DFT results

Crystal; Symmetry; Case; Method; Remark; Result
RuIr2Co; Cm; (010) surface, 6.7 Å film; DFT (PBEsol); doubtful; net magnetization 0.45 μ_B/atom
CsF2; I4/mmm; -; PET-MAD-S 1.6 (machine-learned potential); -; "Hill-averaged shear modulus GH 9.68 GPa; Young's modulus (Voigt–Reuss–Hill average) 25.07 GPa; Voigt-Reuss-Hill Poisson ratio ν_VRH 0.295; vL (polycrystal) 2.795 km s⁻¹; polycrystalline transverse sound velocity 1.508 km s⁻¹; Debye temperature (elastic) 178.2 K"